DFT results

| compound | symmetry | method | result |
|---|---|---|---|
| Ag2ZnSiS2Se2 | C2 | PET-MAD-S 1.6 (machine-learned potential) | formation energy from the elements -0.53 eV/atom |
| MgPd2Si2 | Cmcm | PBEsol | electronic density of states near the Fermi level (within about 0.4 eV) 0.299 states/eV per atom |